Task: estimate the r2SCAN+rVV10 result for the reaction SiMe3(NMe2) → SiMe3* + NMe2* (opening one of the surface's Si-N bonds; SiMe3(NMe2) = (dimethylamino)trimethylsilane) on a-Si3N4 (F: 4.3 nm⁻², NH: 4.3 nm⁻²) (1.16 nm² cell) (remark: one patch of a glass that a learned potential made; the saddle covers only part of the step; the slab has a lower form).
Answer: Si-N distance at the transition state (a bond that the reaction forms, shorter of two) 1.90 Å, Si-N distance at the transition state (a bond that the reaction forms, longer of two) 1.97 Å, Si-N interatomic distance at the TS geometry (shorter of two bonds broken in the reaction) 1.87 Å, longer of the two scissile Si–N bond lengths in the TS geometry 2.31 Å and lower bound on ν_imag of the transition state 113 1/cm